DFT-HSE06 predicts that TiZr2Zn3 in P4/mmm has a bulk modulus of 114 GPa.
vdW-DF-cx gives Cu2Sb-type MnAlGe in P4/nmm a net magnetic moment of 0.7 μB per atom. In the lab, it shows a saturation moment per atom of 0.567 μB (Cu2Sb type).
DFT-PBEsol predicts that AgInSeTe in I212121 has a lowest optical phonon at the zone centre (negative if imaginary) of 26.32 cm⁻¹, a mean lattice thermal conductivity at 300 K of 1.484 W/(m K) and a mean lattice thermal conductivity at 300 K with a single isotope of each element of 1.487 W/(m K).
DFT-HSE06 predicts that CdHg3Se3Te in Cm has a volume of 31 Å³ per atom.